{"formula": "C18H12N4", "sg": "P-1, No. 2", "xc": "BEEF-vdW", "remark": "doubtful: it includes the strain energy of another functional's geometry", "formation energy [eV per atom]": 0.05}